Calculated properties

When CsRbPtCl6 in F-43m is calculated with RPBE, the E_form is -1.5 eV atom⁻¹. We ran PBE on the (11-20) surface of In3Ga2P4As in R3m (8.2 Å film) and found that its electron affinity is 3.9 eV. We ran PET-OMat-S (machine-learned potential) on the ordered In0.6Al0.4P0.2As0.8(0 1 0) surface in Cm (film thickness 4.2 Å) and found that its surface energy σ is 0.5 J m⁻². When Ge_{B} in AlBSb2 in P-4m2 (1 in every 8 substituted) is calculated with LDA (remark: doubtful: it includes the strain energy of another functional's geometry), the ΔE_sub is -0.6 eV. When kesterite-type copper zinc tin sulphide is calculated with PBEsol+U, the computed ε(lowest unoccupied) − ε(highest occupied) is 0.529 eV. When Mo_{Mn} (site 1 of 2) in triclinic Mn4Al11 (1 in every 8 substituted) is calculated with LDA (remark: doubtful: it includes the strain energy of another functional's geometry), the ΔE_sub is 0.5 eV. We ran PBEsol on the Hf2TiC3(10-10) surface in P-3m1 (film thickness 5.5 Å) and found that its nearest-neighbor distance averaged over all atoms is 2.070 angstrom, its slab thickness between the outermost nuclei is 4.175 angstrom and its minimum distance between any two atoms is 1.988 angstrom. We ran PBE on Zn_{Pt} in PtPdSi2 in Pmn2_1 (with 12.5% zinc) and found that its density of electronic states g(E) within roughly 0.4 eV on either side of the Fermi level is 0.278 states/eV per atom. We ran PET-OMat-S (machine-learned potential) on the (11-20) surface plane of ZnSiN2 (zinc silicon nitride) in R3m (film thickness 9.3 Å) and found that its surface energy σ is 1.0 J m⁻². We ran PBE on PtNiTe2 in P-3m1 and found that its density of electronic states g(E) within roughly 0.2 eV on either side of the Fermi level is 0.652 states/eV per atom. We ran r2SCAN+rVV10 on V_{Pt}^{×} (next to 6 Se) in ordered PtS0.5SeTe0.5 in P3m1 (24-atom cell, μi = μi(pure element)) (remark: doubtful: it includes the strain energy of another functional's geometry) and found that its formation energy E_f is 2.9 eV. We ran PBE on the (10-10) surface of TiCrAlC in P-3m1 (10.3 Å film) (remark: doubtful) and found that its nearest-neighbor distance averaged over all atoms is 2.151 angstrom, its slab thickness between the outermost nuclei is 9.289 angstrom and its minimum distance between any two atoms is 1.900 angstrom. When the Hf5C2N3(1 0 0) surface in R-3m (film thickness 11.2 Å) is calculated with PET-OMAD-S (machine-learned potential), the surface energy σ is 3.7 J m⁻². When the (11-20) surface plane of YAlO3 (yttrium monoaluminate) in R-3c (film thickness 5.3 Å) is calculated with r2SCAN, the electron affinity is 1.9 eV. We ran PBEsol on the (1 1 0) surface plane of NbAs (niobium monoarsenide) in I4_1md (film thickness 6.1 Å) and found that its surface energy σ is 2.1 J m⁻². When the ordered Ba0.2Sr0.8O(0 1 0) surface in Immm (film thickness 7.8 Å) is calculated with PBEsol, the VBM depth below vacuum is 3.4 eV.